Crystal & Symmetry & Case & Functional & Remark & Result \\
\hline
hexagonal indium mononitride (11-20) surface & - & 7.1 Å film & DFT-PBE & - & average nearest-neighbor distance 2.117 Å; distance between the top and bottom atomic planes of the slab 5.442 Å; minimum atomic pair distance r_min 2.079 Å \\
Zr2Si & I4/mcm & (101) surface, 6.2 Å film & DFT-PBEsol & - & average nearest-neighbor distance 2.703 Å; distance between the top and bottom atomic planes of the slab 4.588 Å; minimum atomic pair distance r_min 2.637 Å \\
In3NAs2 (11-20) surface & P3m1 & 8.1 Å film & DFT-PBEsol & - & average nearest-neighbor distance 2.368 Å; distance between the top and bottom atomic planes of the slab 7.150 Å; minimum atomic pair distance r_min 2.085 Å \\
alpha-titanous chloride & R-3 & 2D slab, 1 layer & rev-vdW-DF2 & - & average nearest-neighbor distance 2.414 Å; thickness d from the bottommost to the topmost atom 2.817 Å; a-axis lattice constant 5.961 Å \\
Ga3AsSb2 (11-20) surface & P3m1 & 6.3 Å film & DFT-PBEsol & - & average nearest-neighbor distance 2.549 Å; distance between the top and bottom atomic planes of the slab 4.901 Å; minimum atomic pair distance r_min 2.433 Å \\
MnGa & - & thin film exposing the (101) face, about 9 Å thick ({111} on the underlying cubic axes), with Hg for the outermost Ga & DFT-PBE & - & average nearest-neighbor distance 2.641 Å; thickness d from the bottommost to the topmost atom 8.076 Å; substituent–host NN distance in the slab 2.765 Å \\
ordered Sb2Se0.5Te2.5 (010) surface & C2/m & 6.3 Å film & DFT-PBE & - & average nearest-neighbor distance 2.841 Å; distance between the top and bottom atomic planes of the slab 4.340 Å; minimum atomic pair distance r_min 2.721 Å \\
C40 chromium disilicide (0001) surface & P6222 & 6.4 Å film & DFT-PBE & doubtful & average nearest-neighbor distance 2.418 Å; distance between the top and bottom atomic planes of the slab 4.350 Å; minimum atomic pair distance r_min 2.343 Å \\
tellurium-I (0001) surface & - & 9.9 Å film & DFT-PBEsol & - & average nearest-neighbor distance 2.797 Å; distance between the top and bottom atomic planes of the slab 7.291 Å; minimum atomic pair distance r_min 2.723 Å \\
BaPb (010) surface & Cmcm & 19.4 Å film & DFT-PBE & - & average nearest-neighbor distance 3.440 Å; distance between the top and bottom atomic planes of the slab 16.13 Å; minimum atomic pair distance r_min 3.173 Å \\
alpha-cristobalite SiO2 & P41212 & (001) surface, 7.1 Å film & DFT-PBE & - & average nearest-neighbor distance 1.599 Å; distance between the top and bottom atomic planes of the slab 6.320 Å; minimum atomic pair distance r_min 1.533 Å \\
InSbTe3 & R3m & 2D slab, 1 layer & PBE+D3(BJ) & - & average nearest-neighbor distance 2.975 Å; thickness d from the bottommost to the topmost atom 7.134 Å; a-axis lattice constant 4.250 Å \\
NaAgO2 & C2/m & (100) surface, 5.6 Å film & DFT-PBEsol & - & average nearest-neighbor distance 2.086 Å; distance between the top and bottom atomic planes of the slab 3.345 Å; minimum atomic pair distance r_min 1.996 Å \\
B20 RuGe (001) surface & P213 & 4.9 Å film & DFT-PBE & - & average nearest-neighbor distance 2.413 Å; distance between the top and bottom atomic planes of the slab 3.113 Å; minimum atomic pair distance r_min 2.413 Å \\
InGaNSb (11-20) surface & P3m1 & 5.8 Å film & DFT-PBEsol & - & average nearest-neighbor distance 2.129 Å; distance between the top and bottom atomic planes of the slab 4.907 Å; minimum atomic pair distance r_min 1.849 Å \\
MoRu (11-20) surface & P-6m2 & 4.2 Å film & DFT-PBE & - & average nearest-neighbor distance 2.540 Å; distance between the top and bottom atomic planes of the slab 2.540 Å; minimum atomic pair distance r_min 2.502 Å \\
cubic dirubidium selenide (111) surface & - & 18.4 Å film & DFT-PBEsol & - & average nearest-neighbor distance 3.437 Å; distance between the top and bottom atomic planes of the slab 16.05 Å; minimum atomic pair distance r_min 3.433 Å \\
Na2ReI4Br2 & - & 2D slab & DFT-PBEsol & - & average nearest-neighbor distance 2.705 Å; thickness d from the bottommost to the topmost atom 3.348 Å; a-axis lattice constant 7.324 Å; cell parameter along the b axis 12.96 Å; mean nearest-neighbour distance of I 2.723 Å; mean nearest-neighbour distance of Br 2.520 Å \\
rhombohedral nickel monoselenide (11-20) surface & - & 9.8 Å film & DFT-PBEsol & - & average nearest-neighbor distance 2.318 Å; distance between the top and bottom atomic planes of the slab 8.428 Å; minimum atomic pair distance r_min 2.295 Å \\
rock-salt CdS & Fm-3m & (110) surface, 13.3 Å film & DFT-PBEsol & - & average nearest-neighbor distance 2.624 Å; distance between the top and bottom atomic planes of the slab 11.47 Å; minimum atomic pair distance r_min 2.568 Å \\
boron nitride (BN) & F-43m & (110) slab, 3.8 Å film & DFT-PBEsol & - & average nearest-neighbor distance 1.483 Å; distance between the top and bottom atomic planes of the slab 2.611 Å; minimum atomic pair distance r_min 1.452 Å \\
InScO3 (001) surface & C2/m & 13.1 Å film & DFT-PBEsol & - & average nearest-neighbor distance 2.077 Å; distance between the top and bottom atomic planes of the slab 10.93 Å; minimum atomic pair distance r_min 1.981 Å \\
iron trichloride (FeCl3) & P312 & 2D slab, 2 layers & rev-vdW-DF2 & - & average nearest-neighbor distance 2.385 Å; thickness d from the bottommost to the topmost atom 8.548 Å; mean interlayer distance 5.797 Å \\
SrAg2 & - & thin film exposing the (110) face, about 8 Å thick, with Zn for the outermost Ag & DFT-PBE & - & average nearest-neighbor distance 2.922 Å; thickness d from the bottommost to the topmost atom 7.329 Å; substituent–host NN distance in the slab 2.710 Å \\
CoPtSi2 (010) surface & Pmc21 & 5.9 Å film & DFT-r2SCAN & - & average nearest-neighbor distance 2.262 Å; distance between the top and bottom atomic planes of the slab 4.639 Å; minimum atomic pair distance r_min 2.229 Å \\
B1 caesium bromide (001) surface & - & 7.2 Å film & DFT-PBEsol & - & average nearest-neighbor distance 3.525 Å; distance between the top and bottom atomic planes of the slab 3.534 Å; minimum atomic pair distance r_min 3.525 Å \\
MnP-type nickel monosilicide (100) surface & - & 7.6 Å film & DFT-PBEsol & - & average nearest-neighbor distance 2.260 Å; distance between the top and bottom atomic planes of the slab 6.613 Å; minimum atomic pair distance r_min 2.226 Å \\
AlN & - & (10-10) film, about 8 Å thick, with In for the outermost Al & DFT-PBEsol & - & average nearest-neighbor distance 1.900 Å; thickness d from the bottommost to the topmost atom 6.593 Å; substituent–host NN distance in the slab 2.070 Å \\
CuPt-ordered GaP0.5As0.5 (11-20) surface & - & 8.0 Å film & DFT-PBE & - & average nearest-neighbor distance 2.388 Å; distance between the top and bottom atomic planes of the slab 6.664 Å; minimum atomic pair distance r_min 2.350 Å \\
MoReS4 & Cm & 2D slab, 1 layer & PBE+D3(BJ) & - & average nearest-neighbor distance 2.391 Å; thickness d from the bottommost to the topmost atom 3.306 Å; a-axis lattice constant 3.100 Å; cell parameter along the b axis 5.490 Å \\
KTiS2 (11-20) surface & R-3m & 7.3 Å film & DFT-PBE & - & average nearest-neighbor distance 2.571 Å; distance between the top and bottom atomic planes of the slab 6.468 Å; minimum atomic pair distance r_min 2.312 Å \\
ordered Ta0.4Nb0.6N (100) surface & C2 & 5.2 Å film & DFT-PBE & - & average nearest-neighbor distance 2.077 Å; distance between the top and bottom atomic planes of the slab 4.121 Å; minimum atomic pair distance r_min 1.984 Å \\